Calculated properties

| formula | symmetry | case | method | calculated E_g,surf [eV] |
|---|---|---|---|---|
| C6H4Cl2CuN2S | P21/m, monoclinic | (001)-oriented surface, 2 H termination above a half-occupied layer of C and C2H2 | r2SCAN+rVV10 | 1.22 |